Relaxed structures from a DFT study of Si on Al's site near the interface of amorphous Al2O3 on amorphous InGaZn4O7

They can include metastable forms and reference structures, such as a clean host or a free molecule. Learned potentials proposed many of the starting structures, and made any amorphous part.

A periodic cell (Al51Ga11In11O155SiZn44, charge +1), relaxed in r2SCAN:
273
Lattice="11 0 0 0 11 0 0 0 25.5228" pbc="T T T"
Al 3.637 1.359 0.044
Zn 3.56 4.385 0.058
Zn 0.568 1.339 0.198
O 5.514 3.89 0.187
O 8.578 7.761 0.187
Al 10.693 4.579 0.355
Zn 2.263 6.968 0.389
Zn 5.103 8.649 0.394
Ga 6.661 0.508 0.525
Zn 10.53 7.906 0.453
O 7.024 9.739 0.59
In 7.58 5.827 0.684
O 3.222 8.848 0.805
Zn 8.628 2.32 1.427
O 6.02 7.206 1.442
O 2.995 5.596 1.452
O 3.952 1.885 1.705
O 10.433 1.564 1.829
O 6.883 1.372 2.134
O 7.763 3.99 2.075
O 10.854 4.469 2.148
O 0.88 7.604 2.103
In 7.753 8.458 2.131
In 5.708 3.197 2.278
Zn 4.469 6.52 2.383
Zn 1.353 5.698 2.584
O 8.7 6.604 2.581
Zn 2.373 8.896 2.632
Zn 10.703 10.897 2.774
Ga 3.054 0.958 3.046
O 9.546 9.361 2.968
O 1.67 10.683 3.037
Zn 0.331 2.776 3.174
O 4.878 4.879 3.326
Zn 10.486 7.676 3.527
In 8.943 4.818 3.649
O 3.801 7.905 3.627
O 6.957 9.588 3.665
O 2.157 2.425 3.817
O 4.399 10.982 3.822
Zn 6.313 0.617 3.852
O 5.475 2.506 4.391
Zn 5.265 8.957 4.443
O 1.949 5.463 4.452
In 3.432 3.846 4.649
Ga 8.656 10.019 4.613
O 10.196 3.366 4.718
O 10.29 0.173 4.787
Zn 5.741 5.76 4.833
O 0.939 8.394 4.848
O 9.953 6.319 5.046
Zn 2.613 7.295 5.074
Zn 1.063 10.351 5.116
O 7.562 5.014 5.285
O 7.671 0.44 5.363
O 6.357 7.391 5.57
Zn 4.3 0.537 5.696
In 0.375 4.833 5.751
O 8.922 8.653 5.829
Zn 9.427 1.576 5.903
Ga 8.133 6.869 5.911
O 4.639 4.666 6.089
O 2.438 0.241 6.17
In 6.443 3.246 6.172
O 5.052 9.763 6.209
In 10.772 7.984 6.59
O 1.812 3.578 6.67
O 3.268 7.718 6.833
Zn 6.645 10.786 6.907
Zn 1.508 1.65 6.991
O 5.4 1.459 7.053
O 8.191 2.461 7.144
Zn 5.35 8.147 7.236
O 0.566 6.18 7.427
Zn 2.83 9.6 7.384
O 0.807 9.461 7.546
O 10.705 1.476 7.597
O 8.7 6.867 7.741
Zn 4.659 5.118 7.963
O 6.225 4.03 8.215
Zn 2.33 6.812 8.219
O 6.752 9.606 8.431
Zn 9.697 2.862 8.514
Ga 1.95 3.828 8.524
O 5.571 6.755 8.535
Zn 4.215 1.185 8.568
Zn 0.06 10.842 8.639
Zn 6.96 2.313 8.744
Zn 7.275 5.634 8.793
O 2.543 2.115 8.904
Zn 10.226 5.739 8.904
O 3.822 10.305 8.923
O 3.094 5.125 9.114
In 8.326 8.469 9.165
O 8.777 4.47 9.273
O 0.379 4.028 9.429
O 9.499 10.123 9.672
O 5.68 1.394 9.928
O 2.336 7.711 9.869
Zn 5.648 10.211 10.048
O 8.554 2.041 10.092
O 10.357 7.148 10.241
O 1.111 10.976 10.307
O 7.497 7.042 10.442
Zn 5.503 7.276 10.392
Ga 8.49 0.332 10.742
In 2.803 9.611 10.682
In 2.128 1.707 10.984
Ga 8.386 3.728 10.987
Ga 1.003 7.284 11.015
Zn 3.448 5.131 11.127
O 4.721 8.835 11.221
O 7.135 10.317 11.32
Ga 5.379 2.473 11.373
O 6.598 3.879 11.373
Zn 0.348 4.401 11.384
Zn 10.718 9.923 11.379
O 3.684 3.22 11.515
O 3.494 0.331 11.768
O 9.54 4.925 11.816
Zn 8.928 6.911 11.789
O 4.87 6.147 11.944
O 1.636 5.796 12.04
O 0.63 2.634 12.132
O 1.136 8.791 12.055
O 9.629 0.318 12.201
O 9.366 8.602 12.687
Zn 6.372 5.293 12.761
Ga 10.138 1.839 13.027
Zn 4.745 7.898 12.963
Zn 7.731 9.618 13.024
O 5.619 1.637 13.123
O 8.53 2.793 13.085
Al 4.074 0.595 13.384
O 7.926 6.173 13.613
Zn 10.952 8.645 13.749
Zn 9.227 4.785 13.766
Al 2.041 6.138 13.835
O 3.033 7.596 13.87
Zn 4.257 3.323 14.029
O 3.079 1.766 14.137
Zn 1.47 2.835 14.115
O 6.331 8.381 14.064
Ga 7.067 2.374 14.162
O 6.158 4.063 14.34
O 2.709 4.554 14.295
O 4.208 10.072 14.307
O 0.038 1.44 14.515
O 10.801 4.121 14.453
O 0.47 6.878 14.523
O 7.198 10.7 14.604
O 1.207 9.785 14.746
Al 7.521 7.333 14.938
Al 2.812 9.032 14.887
Al 5.755 9.817 15.246
Al 0.336 0.106 15.55
O 7.805 1.901 15.819
O 8.916 7.918 15.826
Al 8.114 0.18 16.012
Al 5.908 4.821 16.048
O 9.721 10.447 15.962
O 4.576 3.222 16.128
O 4.322 5.676 16.092
Al 10.9 3.921 16.155
Al 3.023 4.384 16.212
O 6.716 6.44 16.186
Si 0.434 6.7 16.162
O 1.562 3.259 16.304
O 1.851 5.985 16.375
O 3.123 8.6 16.527
O 5.346 0.214 16.553
O 10.273 5.636 16.686
O 6.255 8.919 16.691
O 7.47 4.257 16.924
Al 9.709 8.961 16.94
O 0.349 8.131 17.016
O 0.897 0.578 17.069
Al 4.867 1.811 17.14
O 9.867 3.097 17.227
Al 8.007 2.635 17.496
Al 1.651 2.004 17.577
Al 8.649 5.408 17.59
Al 3.521 6.358 17.556
O 7.738 10.932 17.743
Al 6.405 7.466 17.77
Al 1.993 8.711 17.834
O 3.315 1.549 17.976
O 3.162 4.622 18.045
Al 6.062 10.239 17.976
O 6.214 2.416 18.194
O 5.056 6.536 18.487
O 7.803 6.632 18.54
O 2.485 7.262 18.658
O 9.566 9.43 18.651
O 2.22 10.08 18.868
O 8.866 1.889 18.981
O 1.103 2.933 18.969
Al 10.23 3.106 19.116
O 9.181 4.603 19.138
O 5.98 8.821 19.088
Al 8.97 0.131 19.214
O 5.125 0.169 19.329
Al 3.359 0.366 19.295
Al 2.544 4.155 19.612
Al 5.778 3.103 19.742
O 6.485 4.697 20.083
O 1.142 5.327 20.067
Al 5.215 5.924 20.13
Al 10.026 8.515 20.077
O 3.989 3.062 20.176
Al 8.175 5.655 20.179
O 0.752 8.422 20.163
O 10.698 0.271 20.283
Al 2.03 6.991 20.36
O 9.342 7.011 20.477
Al 1.197 10.164 20.455
Al 5.063 8.635 20.59
O 7.808 10.823 20.556
O 3.589 5.56 20.666
O 2.479 0.426 20.829
Al 6.153 0.333 20.864
O 10.513 3.063 20.957
O 3.335 8.335 21.006
O 5.996 2.064 21.161
O 5.885 7.156 21.217
Al 0.534 4.42 21.431
Al 10.76 1.459 21.679
O 9.544 9.196 21.657
O 5.331 9.987 21.666
Al 4.372 2.596 21.891
O 2.146 3.809 22.024
O 8.37 5.572 22.044
O 1.843 6.653 22.16
Al 9.045 7.317 22.209
Al 8.443 10.502 22.24
O 0.975 10.072 22.389
O 9.257 1.149 22.542
Al 3.287 5.332 22.529
Al 2.376 0.323 22.614
O 4.011 1.132 22.797
O 4.729 4.075 22.838
Al 2.995 8.07 22.778
O 1.092 1.628 22.938
O 6.868 0.318 23.01
O 10.771 4.848 22.983
O 7.649 7.952 23.028
Al 5.993 7.222 23.113
O 4.228 6.82 23.181
O 10.451 7.509 23.299
O 7.556 3.388 23.415
Al 8.947 4.602 23.363
Al 10.642 9.321 23.404
Al 5.098 10.56 23.402
O 3.281 9.844 23.51
Al 7.917 1.67 23.566
Al 0.827 6.365 23.681
Al 1.653 3.27 23.764
O 8.993 9.96 23.912
Al 6.049 4.224 24.031
O 2.284 5.088 24.101
O 5.767 8.87 24.112
O 6.556 5.883 24.234
O 1.956 7.867 24.253
Al 7.725 8.903 24.571
O 3.037 2.738 24.742
Al 2.14 9.574 25.033
O 5.066 0.415 25.104
O 0.407 3.165 25.105
O 9.079 4.734 25.148
O 0.317 9.545 25.119
O 8.031 1.485 25.292
O 0.355 6.149 25.449
O 2.192 0.33 25.509

A periodic cell (Al51Ga11In11O155SiZn44, charge +1), relaxed in HSE06:
273
Lattice="11 0 0 0 11 0 0 0 25.5228" pbc="T T T"
Al 3.638 1.345 0
Zn 3.557 4.364 0.029
Zn 0.579 1.345 0.163
O 5.502 3.846 0.161
O 8.592 7.768 0.181
Al 10.716 4.577 0.31
Zn 2.268 6.968 0.349
Zn 10.547 7.896 0.425
Zn 5.115 8.643 0.374
Ga 6.662 0.503 0.497
O 7.036 9.738 0.564
In 7.611 5.84 0.669
O 3.222 8.841 0.764
Zn 8.627 2.318 1.397
O 3.013 5.603 1.41
O 6.034 7.21 1.427
O 3.948 1.867 1.664
O 10.445 1.567 1.8
O 7.772 3.998 2.049
O 6.878 1.37 2.101
O 10.89 4.471 2.093
O 0.882 7.598 2.093
In 7.759 8.461 2.109
In 5.724 3.2 2.25
Zn 4.474 6.525 2.365
Zn 1.375 5.695 2.552
O 8.684 6.597 2.562
Zn 2.379 8.9 2.587
Zn 10.682 10.907 2.751
Ga 3.06 0.972 3.02
O 9.541 9.358 2.957
O 1.672 10.692 3.011
Zn 0.334 2.801 3.146
O 4.874 4.878 3.299
Zn 10.491 7.684 3.518
In 8.926 4.826 3.64
O 3.798 7.915 3.611
O 6.963 9.592 3.633
O 4.391 0.022 3.834
O 2.179 2.443 3.792
Zn 6.305 0.653 3.852
O 5.549 2.549 4.348
O 1.954 5.467 4.436
Zn 5.297 8.937 4.426
In 3.441 3.863 4.612
Ga 8.641 10.01 4.599
O 10.202 3.413 4.672
O 10.267 0.173 4.765
Zn 5.757 5.709 4.829
O 0.925 8.403 4.859
O 9.949 6.33 5.034
Zn 1.05 10.361 5.039
Zn 2.606 7.315 5.062
O 7.577 5.011 5.289
O 7.666 0.425 5.364
O 6.34 7.365 5.55
Zn 4.222 0.448 5.722
In 0.375 4.846 5.723
O 8.907 8.647 5.817
Zn 9.392 1.528 5.946
Ga 8.116 6.865 5.907
O 4.627 4.636 6.079
O 2.357 0.194 6.196
In 6.426 3.216 6.186
O 5.078 9.732 6.188
In 10.749 7.964 6.572
O 1.756 3.58 6.672
O 3.211 7.72 6.849
Zn 6.608 10.808 6.907
O 5.338 1.456 6.998
Zn 1.48 1.654 7.008
O 8.166 2.451 7.172
Zn 5.263 8.109 7.201
O 0.528 6.164 7.42
Zn 2.716 9.584 7.442
O 10.669 1.454 7.61
O 8.682 6.888 7.741
O 0.735 9.358 7.658
Zn 4.657 5.124 7.963
O 6.229 4.047 8.2
Zn 2.273 6.817 8.255
Ga 1.936 3.84 8.515
O 5.57 6.769 8.533
O 6.745 9.716 8.487
Zn 4.22 1.18 8.558
Zn 9.685 2.852 8.569
Zn 0 10.818 8.645
Zn 6.985 2.373 8.812
Zn 7.282 5.635 8.819
O 2.528 2.117 8.854
Zn 10.215 5.739 8.93
O 3.788 10.307 8.909
O 3.081 5.125 9.102
In 8.269 8.512 9.101
O 8.768 4.47 9.359
O 0.378 4.002 9.451
O 9.454 10.116 9.72
O 5.655 1.444 9.927
O 2.389 7.67 9.933
O 8.564 2.048 10.148
Zn 5.666 10.275 10.116
O 10.446 7.084 10.301
O 1.115 10.963 10.274
O 7.508 7.103 10.412
Zn 5.497 7.294 10.395
In 2.808 9.609 10.666
Ga 8.528 0.354 10.842
In 2.12 1.689 10.906
Ga 8.386 3.715 11.106
Ga 1.069 7.258 11.104
Zn 3.429 5.149 11.185
O 4.728 8.863 11.225
Zn 10.723 9.886 11.344
Ga 5.34 2.514 11.376
O 3.627 3.215 11.444
O 6.58 3.897 11.403
Zn 0.321 4.442 11.384
O 7.11 10.457 11.433
O 3.491 0.349 11.729
Zn 8.948 6.951 11.731
O 9.533 4.95 11.9
O 4.89 6.162 11.95
O 0.657 2.626 12.126
O 1.644 5.771 12.136
O 1.157 8.812 12.062
O 9.764 0.344 12.23
O 9.348 8.649 12.634
Zn 6.398 5.315 12.803
Ga 10.163 1.894 13.043
O 8.514 2.724 13.009
Zn 4.664 7.892 12.964
O 5.584 1.7 13.142
Zn 7.679 9.576 13.053
Al 4.06 0.615 13.343
O 7.928 6.25 13.654
Zn 10.918 8.694 13.732
Zn 1.649 3.047 13.82
Zn 9.47 5.178 13.888
O 2.955 7.637 13.904
Al 2.006 6.151 14.031
O 3.042 1.765 14.098
Ga 7.103 2.401 14.15
O 6.241 8.376 14.074
Zn 4.341 3.244 14.159
O 2.832 4.569 14.276
O 4.18 10.115 14.279
O 6.194 4.072 14.381
O 10.893 4.13 14.396
O 0.3 6.889 14.456
O 7.158 10.664 14.625
O 10.86 1.619 14.724
O 1.163 9.912 14.679
Al 2.757 9.121 14.851
Al 7.435 7.374 14.972
Al 5.696 9.808 15.261
Al 0.312 0.147 15.589
O 7.824 1.876 15.803
Al 10.903 3.119 15.799
O 8.77 8.113 15.785
Al 8.081 0.139 16.015
O 9.727 10.489 15.994
Al 5.91 4.803 16.086
O 4.31 5.662 16.143
O 1.788 5.983 16.118
Si 0.314 6.657 16.11
O 1.633 3.159 16.24
O 4.601 3.215 16.186
Al 2.969 4.394 16.199
O 6.705 6.42 16.216
O 3.081 8.765 16.484
O 5.359 0.201 16.562
O 10.059 5.84 16.633
O 6.146 8.87 16.703
O 0.341 8.136 16.933
Al 9.699 8.967 16.925
O 7.434 4.226 16.96
O 0.844 0.697 17.084
Al 4.906 1.784 17.172
O 9.867 3.172 17.151
Al 8.025 2.622 17.475
Al 1.743 2.029 17.606
Al 8.663 5.358 17.578
Al 3.591 6.284 17.642
O 7.731 10.866 17.741
Al 6.427 7.434 17.794
Al 1.962 8.692 17.772
O 3.361 1.501 18.001
O 3.072 4.615 18.029
Al 6.059 10.188 17.975
O 6.252 2.361 18.223
O 5.087 6.499 18.544
O 7.801 6.574 18.557
O 2.474 7.24 18.586
O 9.591 9.408 18.644
O 2.162 10.057 18.829
O 8.945 1.847 18.883
O 1.141 2.931 18.975
Al 10.274 3.106 19.05
O 9.19 4.556 19.129
O 6.04 8.779 19.106
Al 8.988 0.102 19.188
O 5.12 0.093 19.326
Al 3.359 0.277 19.274
Al 2.542 4.146 19.639
Al 5.804 3.079 19.748
O 6.508 4.66 20.109
O 1.147 5.332 20.052
Al 10.034 8.481 20.061
O 4.016 3.076 20.16
Al 8.2 5.623 20.161
Al 5.252 5.886 20.182
O 0.761 8.394 20.153
O 10.697 0.249 20.276
Al 2.037 6.984 20.323
Al 1.181 10.143 20.436
O 9.364 6.977 20.469
O 7.825 10.835 20.537
O 3.598 5.55 20.644
Al 5.1 8.602 20.586
Al 6.161 0.301 20.848
O 2.491 0.371 20.803
O 10.521 3.048 20.912
O 3.363 8.306 20.96
O 5.993 2.027 21.151
O 5.908 7.132 21.24
Al 0.523 4.412 21.397
Al 10.764 1.454 21.644
O 9.534 9.171 21.63
O 5.354 9.955 21.659
Al 4.38 2.58 21.872
O 2.149 3.804 21.972
O 8.376 5.556 22.031
O 1.862 6.646 22.128
Al 9.047 7.299 22.193
Al 8.465 10.502 22.214
O 0.976 10.057 22.37
O 9.269 1.147 22.524
Al 3.287 5.322 22.503
Al 2.379 0.304 22.585
Al 3.012 8.053 22.739
O 4.01 1.115 22.77
O 4.736 4.06 22.819
O 1.104 1.621 22.885
O 6.883 0.302 22.988
O 10.776 4.833 22.952
O 7.665 7.916 23.042
Al 6.006 7.205 23.122
O 4.237 6.803 23.162
Al 8.953 4.593 23.347
O 10.462 7.493 23.267
O 7.564 3.377 23.405
Al 10.651 9.299 23.378
Al 5.107 10.541 23.38
Al 7.923 1.658 23.543
O 3.293 9.825 23.469
Al 0.84 6.356 23.641
Al 1.653 3.261 23.716
O 9.008 9.949 23.881
Al 6.053 4.205 24.022
O 2.284 5.07 24.059
O 5.778 8.856 24.094
O 6.554 5.862 24.246
O 1.967 7.858 24.208
Al 7.741 8.9 24.553
O 3.024 2.723 24.709
Al 2.146 9.561 24.984
O 5.071 0.401 25.074
O 0.406 3.159 25.052
O 9.094 4.741 25.125
O 0.328 9.522 25.087
O 8.033 1.474 25.265
O 0.374 6.147 25.409
O 2.192 0.318 25.451

A periodic cell (Al51Ga11In11O155SiZn44, charge +1), relaxed in HSE06:
273
Lattice="11 0 0 0 11 0 0 0 25.5228" pbc="T T T"
Al 3.639 1.347 0.009
Zn 3.555 4.366 0.037
Zn 0.575 1.342 0.165
O 5.503 3.856 0.169
O 8.593 7.775 0.183
Al 10.71 4.578 0.318
Zn 2.262 6.975 0.365
Zn 10.545 7.904 0.43
Zn 5.113 8.652 0.38
Ga 6.665 0.508 0.499
O 7.036 9.743 0.567
In 7.61 5.844 0.679
O 3.221 8.845 0.772
Zn 8.633 2.316 1.403
O 3.008 5.603 1.417
O 6.033 7.216 1.425
O 3.952 1.869 1.672
O 10.447 1.563 1.804
O 6.882 1.37 2.105
O 7.776 3.991 2.056
O 10.883 4.47 2.102
O 0.884 7.6 2.093
In 7.76 8.463 2.11
In 5.729 3.197 2.25
Zn 4.476 6.525 2.36
Zn 1.369 5.695 2.555
O 8.674 6.594 2.559
Zn 2.38 8.903 2.598
Zn 10.7 10.902 2.758
O 9.545 9.358 2.949
Ga 3.064 0.969 3.026
O 1.679 10.691 3.022
Zn 0.336 2.794 3.148
O 4.887 4.878 3.29
Zn 10.495 7.689 3.522
In 8.935 4.824 3.637
O 3.805 7.913 3.607
O 6.965 9.591 3.632
O 4.398 0.017 3.834
Zn 6.31 0.641 3.846
O 2.179 2.443 3.791
O 5.53 2.54 4.352
O 1.96 5.463 4.433
Zn 5.292 8.945 4.426
In 3.45 3.862 4.592
Ga 8.648 10.011 4.591
O 10.207 3.402 4.679
O 10.276 0.17 4.764
Zn 5.76 5.723 4.819
O 0.935 8.402 4.851
O 9.956 6.319 5.017
Zn 2.613 7.312 5.055
Zn 1.055 10.359 5.079
O 7.576 5.011 5.28
O 7.67 0.421 5.357
O 6.351 7.372 5.544
Zn 4.25 0.474 5.721
In 0.383 4.843 5.72
O 8.924 8.637 5.791
Zn 9.402 1.537 5.922
Ga 8.126 6.866 5.894
O 4.627 4.644 6.059
O 2.388 0.221 6.194
In 6.429 3.223 6.166
O 5.078 9.744 6.187
In 10.757 7.978 6.568
O 1.764 3.583 6.685
O 3.238 7.727 6.83
Zn 6.625 10.792 6.905
O 5.359 1.456 7.028
Zn 1.487 1.66 7.006
O 8.162 2.445 7.144
Zn 5.309 8.126 7.206
O 0.536 6.181 7.399
Zn 2.749 9.587 7.43
O 10.679 1.462 7.6
O 0.748 9.424 7.581
O 8.679 6.885 7.726
Zn 4.648 5.119 7.935
O 6.215 4.038 8.183
Zn 2.294 6.809 8.211
Zn 9.673 2.85 8.524
Ga 1.92 3.833 8.529
O 5.56 6.755 8.52
O 6.756 9.641 8.452
Zn 4.197 1.196 8.572
Zn 0.027 10.833 8.653
Zn 6.945 2.344 8.763
Zn 7.266 5.641 8.772
O 2.521 2.13 8.921
Zn 10.208 5.742 8.899
O 3.792 10.315 8.916
O 3.079 5.127 9.088
In 8.302 8.476 9.151
O 8.754 4.471 9.279
O 0.355 4.045 9.43
O 9.464 10.119 9.684
O 2.319 7.733 9.849
O 5.658 1.416 9.927
O 8.532 2.047 10.107
Zn 5.642 10.228 10.058
O 10.355 7.127 10.249
O 1.108 10.984 10.304
O 7.495 7.061 10.429
Zn 5.501 7.28 10.38
In 2.793 9.624 10.676
Ga 8.469 0.336 10.755
In 2.115 1.71 11.001
Ga 8.375 3.738 10.995
Ga 0.999 7.295 10.998
Zn 3.458 5.129 11.106
O 4.702 8.839 11.196
Ga 5.368 2.471 11.39
O 6.593 3.871 11.391
Zn 0.323 4.401 11.394
Zn 10.706 9.936 11.369
O 7.107 10.356 11.355
O 3.678 3.224 11.51
O 3.481 0.338 11.773
O 9.518 4.921 11.844
Zn 8.918 6.91 11.792
O 4.875 6.149 11.929
O 1.63 5.801 12.016
O 1.125 8.797 12.033
O 0.611 2.633 12.123
O 9.623 0.33 12.191
O 9.353 8.606 12.678
Zn 6.375 5.297 12.771
Zn 4.731 7.91 12.941
Ga 10.127 1.839 13.032
Zn 7.718 9.617 13.043
O 5.618 1.644 13.131
O 8.525 2.801 13.124
Al 4.068 0.614 13.386
O 7.919 6.165 13.65
Zn 10.94 8.671 13.729
Zn 9.249 4.77 13.817
Al 2.031 6.154 13.785
O 3.02 7.61 13.834
Zn 4.218 3.362 14.034
O 3.081 1.807 14.105
O 6.293 8.381 14.066
Ga 7.05 2.395 14.177
Zn 1.433 2.827 14.168
O 2.705 4.617 14.345
O 4.181 10.095 14.313
O 6.106 4.074 14.354
O 0.035 1.419 14.496
O 10.855 4.158 14.5
O 0.529 6.94 14.547
O 7.171 10.693 14.622
O 1.181 9.815 14.711
Al 2.77 9.043 14.852
Al 7.464 7.331 14.953
Al 5.722 9.817 15.253
Al 0.329 0.117 15.557
O 7.817 1.904 15.824
O 8.788 8.071 15.807
Al 8.09 0.176 16.017
O 9.716 10.496 15.983
Al 5.837 4.815 16.071
Si 0.259 6.705 16.146
O 4.587 3.262 16.185
Al 0.09 4.137 16.228
O 4.21 5.714 16.169
O 6.642 6.436 16.2
O 1.635 3.135 16.282
Al 2.981 4.361 16.259
O 1.364 5.588 16.508
O 9.952 5.801 16.524
O 3.029 8.594 16.479
O 5.356 0.233 16.56
O 6.137 8.899 16.707
O 7.399 4.248 16.935
Al 9.664 9.004 16.939
O 0.29 8.122 17.009
O 0.91 0.523 17.086
Al 4.883 1.819 17.171
O 9.944 3.294 17.222
Al 8.039 2.666 17.464
Al 1.662 1.95 17.585
Al 8.589 5.374 17.595
Al 3.607 6.27 17.73
O 7.732 10.869 17.738
Al 6.403 7.468 17.79
Al 1.955 8.687 17.806
O 3.331 1.518 17.993
Al 6.05 10.225 17.974
O 3.151 4.586 18.096
O 6.243 2.392 18.222
O 5.101 6.518 18.583
O 7.779 6.614 18.555
O 2.456 7.222 18.616
O 9.576 9.428 18.659
O 8.952 1.86 18.849
O 2.232 10.031 18.868
O 1.127 2.906 18.968
Al 10.257 3.133 19.073
O 6.012 8.812 19.104
Al 8.984 0.119 19.184
O 9.145 4.588 19.155
O 5.13 0.141 19.332
Al 3.368 0.318 19.287
Al 2.534 4.101 19.665
Al 5.796 3.085 19.756
O 6.495 4.671 20.129
O 1.139 5.313 20.058
Al 10.029 8.506 20.073
O 4.011 3.048 20.195
Al 8.171 5.657 20.186
Al 5.242 5.892 20.218
O 0.755 8.402 20.152
O 10.707 0.256 20.278
Al 2.023 6.973 20.344
Al 1.199 10.147 20.444
O 9.34 7.008 20.476
O 7.832 10.852 20.543
Al 5.088 8.614 20.591
O 3.594 5.543 20.671
O 2.487 0.397 20.813
Al 6.167 0.314 20.853
O 10.51 3.057 20.924
O 3.358 8.299 20.979
O 6.013 2.041 21.168
O 5.91 7.149 21.252
Al 0.513 4.419 21.418
Al 10.768 1.458 21.648
O 9.54 9.189 21.647
O 5.349 9.97 21.658
Al 4.402 2.574 21.896
O 2.133 3.807 21.984
O 8.37 5.578 22.046
O 1.849 6.644 22.141
Al 9.045 7.316 22.205
Al 8.466 10.514 22.224
O 0.983 10.058 22.374
O 9.271 1.158 22.529
Al 3.281 5.319 22.52
Al 2.381 0.309 22.594
O 4.016 1.113 22.787
O 4.733 4.061 22.837
Al 3.009 8.052 22.753
O 1.101 1.621 22.899
O 6.885 0.307 22.996
O 10.763 4.845 22.966
O 7.662 7.936 23.049
Al 6.003 7.217 23.134
O 4.234 6.801 23.175
O 10.46 7.504 23.278
O 7.561 3.388 23.411
Al 8.943 4.607 23.358
Al 10.652 9.31 23.385
Al 5.106 10.545 23.386
Al 7.923 1.668 23.546
O 3.292 9.826 23.478
Al 1.652 3.259 23.729
Al 0.832 6.36 23.656
O 9.011 9.963 23.893
Al 6.053 4.215 24.033
O 2.278 5.069 24.071
O 5.772 8.864 24.099
O 1.964 7.858 24.219
O 6.558 5.871 24.251
Al 7.744 8.912 24.561
O 3.025 2.724 24.717
Al 2.147 9.565 24.992
O 5.072 0.403 25.082
O 0.403 3.16 25.062
O 9.089 4.744 25.135
O 0.33 9.531 25.093
O 8.032 1.484 25.268
O 0.368 6.149 25.421
O 2.194 0.321 25.46
